According to DFT (PBEsol), a Lu$_{Sc}$ center in delafossite ScCuO$_2$ in R$\bar{3}$m (1/7 substitution) has a ΔE$_{sub}$ of 0.27 eV.

According to HSE03, a Bi$_{Sn}$ center in Sn$_2$GeTe$_4$ in P$\bar{1}$ (1/10 substitution) has a N(E) within ~0.4 eV of E$_F$ of 0.334 states/eV per atom.

According to HSE06 hybrid DFT, the (010) surface of TaIr5 in Cmmm (5.8 Å film) has a N(E) within ~0.2 eV of E$_F$ of 0.621 states/eV per atom.

At the r2SCAN meta-GGA level, a Ge$_{Al}$ center (site 5 of 5) in indium gallium aluminum arsenide In$_2$GaAl$_5$As$_8$ in Pm (1/10 substitution) shows a cell length a of 7.081 Å, a b lattice parameter of 4.122 Å, a c lattice constant of 13.53 Å, a doped-site bond distance d$_{avg}$, averaged over the 4 nearest neighbours of 2.506 Å and a relative change in volume per atom of 0.724 %.

According to HISS, the point defect Mn_Ru in barium lanthanum ruthenium oxide (Ba2LaRuO6) in #2 (1-in-4 replacement) (remark: not the ground state) has a calculated maximum bandgap in the neighbourhood of the Fermi energy of 0.917 eV, a calculated energy gap between occupied and unoccupied states of 0.832 eV, a M$_{tot}$ per cell of 11 μ_B and a highest spin magnetic moment among all atomic sites of 2.878 μ_B.

At the evGW@r2SCAN level, the scandium indium aluminum nitride Sc$_3$InAl$_2$N$_6$ in Pm shows a calculated maximum bandgap in the neighbourhood of the Fermi energy of 2.594 eV and a calculated energy gap between occupied and unoccupied states of 2.594 eV.

At the DFT (PBEsol) level, KLi2AsBr6 (11-20) in #148 (d_slab = 6.7 Å) shows a calculated band-gap energy of 2.82 eV.

At the HSE06 hybrid DFT level, a Br$_{O}$ center (site 1 of 2) in FeSO$_4$F in C2/c (1/16 substitution) (remark: not the ground state) shows a calculated maximum bandgap in the neighbourhood of the Fermi energy of 2.596 eV, a calculated energy gap between occupied and unoccupied states of 0.243 eV, a M$_{tot}$ per cell of 19 μ_B and a highest spin magnetic moment among all atomic sites of 4.210 μ_B.